First-principles data

| crystal | symmetry | system | functional | remark | result |
|---|---|---|---|---|---|
| wurtzite SiGe(11-20) surface | - | 9.9 Å film, hydrogen-capped | GGA-PBE | - | surface energy referenced to the bulk and molecular H2 0.243 J m-2 |
| hafnium zirconium nitride (HfZrN2) | P-6m2 | - | GGA-PBEsol | doubtful: it includes the strain energy of another functional's geometry | formation enthalpy -1.97 eV atom⁻¹ |
| In2Si2O7 | C2/m | (110) surface, 15.6 Å film | GGA-PBEsol | - | electron affinity 5.02 eV |
| clinopyroxene CaMgSi2O6 | - | magnesium-site bismuth (BiMg), 1 in 4 | mBJ | - | total magnetic moment per cell 1 μB; maximum spin magnetic moment on a single atom 0.407 μB |
| reidite (ZrSiO4) | I4_1/a | (0 0 1) slab, 7.8 Å film | HSE06@PBE | - | valence band maximum below the vacuum level 8.72 eV |
| ScZnInO4 | R3m | - | GGA-PBE | - | volume per atom 13.0 Å^3/atom |
| copper tantalum sulfide (CuTaS3) | Pnma | (0 0 1) slab, 17.5 Å film | AM05 | - | valence band maximum below the vacuum level 5.44 eV |
| Li2SiO3 | Cmc21 | (110) surface, 14.0 Å film | GGA-PBEsol | - | theoretical bandgap 4.37 eV |